r2SCAN gives a (1 1 2)-oriented TaInAl2 surface (No. 139) a specific surface energy of 1.28 J/m². r²SCAN+rVV10 gives a (1 1 0)-oriented NaSr4GaAs2Te3 surface (No. 66) (remark: may be polar) a specific surface energy of 0.58 J/m². r2SCAN predicts that a (3 3 1)-oriented Cs2TiI6 surface (No. 225) (remark: perhaps lowered by a distortion) has a specific surface energy of 0.09 J/m². r2SCAN gives the (011) surface of AgPSe (Pnma) a specific surface energy of 0.26 J/m². r2SCAN gives a (11-23)-oriented Pd20Te7 surface (No. 148) a specific surface energy of 0.94 J/m². r2SCAN predicts that a (1 0 2)-oriented ordered Mg0.5Zn0.5Te surface (No. 122) has a specific surface energy of 0.34 J/m². r2SCAN gives a (1 1 1)-oriented BaPdPtTlIn surface (No. 129) a specific surface energy of 0.75 J/m². r2SCAN gives a (2-1-16)-oriented Ba9Pd6O2 surface (No. 146) a specific surface energy of 0.51 J/m². r2SCAN predicts that a (10-11)-oriented ScReC2 surface (No. 160) has a specific surface energy of 2.49 J/m². r2SCAN gives a (0001)-oriented Zr12Au4C9Bi6 surface (No. 147) a specific surface energy of 0.05 J/m². r²SCAN+rVV10 gives a (01-18)-oriented KNO3 surface (No. 167) (remark: perhaps lowered by a distortion) a specific surface energy of 0.14 J/m². r²SCAN+rVV10 gives a (11-20)-oriented γ-InSe surface a specific surface energy of 0.76 J/m². r2SCAN gives the (001) surface of Mg2GeO4 (P4122) (remark: may be polar) a specific surface energy of 2.04 J/m². r²SCAN+U gives a (1 0 0)-oriented CuGeO3 surface (No. 12) (another cut) a specific surface energy of 0.20 J/m². r2SCAN gives a (1 0 0)-oriented PdB surface (No. 63) a specific surface energy of 1.24 J/m². r2SCAN gives the (20-1) surface of PbTi3O7 (C2/c) a specific surface energy of 0.84 J/m².